## amorphous Ga2O3, Ga atom (bonded to 5 O; 3.10 Å from the defect) at interstitial H (charge +1; as a hydroxyl; nearest metals Ga at 2.4 Å, Ga at 2.6 Å, Ga at 2.6 Å, Ga at 3.1 Å and Ga at 3.4 Å)
HSE06 on r²SCAN geometries results
remark: such values missed their lab check; a learned potential made the glass; includes a lasting rearrangement of the glass
⁷¹Ga QCC (C_Q): -16.6 MHz

## (100)-oriented 180° domain boundary in polar orthorhombic Hf0.75Zr0.25O2, space group Pca2_1, with the tetragonal pattern kept and the polar layers in register, cations ordered with one Zr in each 12-atom cell
r²SCAN results
remark: not checked against measurements
DW energy: 235.6 mJ/m²
areal energy barrier for the whole domain wall to move by one step, oxygen not leaving its cation tetrahedron: 105.4 mJ/m²
change in polarization across the wall, with oxygen staying in its cation tetrahedron: 104.1 μC/cm2

## Si(001)-(2×1) with no spectator adsorbates around the reaction site, reaction GeH2* → GeH* + H* (decomposition of an adsorbed fragment; the group's H moves to a surface Si atom that is two bonds from its site) bridging the two atoms of one dimer (Si and Si), surface supercell of 2.36 nm²
transition-state theory on rev-vdW-DF2//r²SCAN+rVV10 results
remark: r2SCAN+rVV10 missed its lab check on barriers; the path was followed in a higher electronic state
log10 of the rate constant in s⁻¹ at 400 °C: 8.3
log10 of the rate constant in s⁻¹ at 600 °C: 9.4
log10 of the rate constant in s⁻¹ at 800 °C: 10.0
log10 of the rate constant in s⁻¹ at 1000 °C: 10.5

## gas-phase reaction CH3CH2OH + SiCl(OSiH3)3 → HCl + Si(OSiH3)3(OCH2CH3), second reactant: a molecular model of a chloride; surface modeled: silica
transition-state theory with Eckart tunneling on PBE0-D3(BJ)//ωB97X-D3(BJ) results
remark: not checked against measurements
log10 k_HPL at 100 °C (k in cm³/molecule/s): -24.2
log10 k_HPL at 200 °C (k in cm³/molecule/s): -22.6
log10 k_HPL at 300 °C (k in cm³/molecule/s): -21.6
log10 k_HPL at 400 °C (k in cm³/molecule/s): -20.8

## AlN (aluminium nitride) [P63mc], Ga_Al at an a-type edge threading dislocation, Burgers vector 1/3⟨11-20⟩, line along [0001], glide plane (1-100), core structure: 4 ring, one defect per 10.0 Å of line
r²SCAN results
distance between Ga and its closest neighboring atom at the core, charge 0: 1.84 Å
Loewdin partial charge of the gallium atom at the dislocation core, for overall defect charge 0: 0.83 e
separation between the most favourable binding site and the centre of the dislocation core in charge state 0: 2.9 Å
excess Voronoi volume, in the undecorated dislocation core, of the lowest-energy site for defect charge 0: 12.4 %

## CH3C(O)N* → CH3CN* + O* on Cu(111)
RPBE//rev-vdW-DF2 results
remark: not checked against measurements
reaction energy at infinite separation of the adsorbed species: 0.73 eV

## amorphous In-Ga-Zn oxide (In:Ga:Zn = 4:2:3), Ga atom (bonded to 4 O; 3.79 Å from the defect) at interstitial H (charge -1; as H on metal; nearest metals In at 1.8 Å, In at 2.0 Å, Ga at 2.1 Å, In at 2.6 Å and In at 3.5 Å)
HSE06 on r²SCAN geometries results
remark: such values missed their lab check; a learned potential made the glass; usually not the lowest form at this charge; the sign means little, as η is near 1
⁷¹Ga QCC (C_Q): -11.6 MHz

## the gas-phase dissociative electron attachment e⁻ + Ru(allyl)Br(CO) → RuBr(CO) + allyl⁻
PBE0-D3(BJ)//ωB97X-D3(BJ) results
remark: not checked against measurements; a ground state's spin is unsure
0 K thermochemical threshold energy: 2.79 eV